Computed values

GaN with an amorphous Sr0.6Si0.4O1.4 overlayer; r²SCAN with hybrid band edges (remark: a learned potential made the glass); ΔEv (semiconductor relative to the insulator): 0.771 eV
crystalline HfNb on amorphous ZrO2; r²SCAN with HSE06 band edges (remark: a learned potential made the glass; doubtful); barrier height ΦBp: 4.269 eV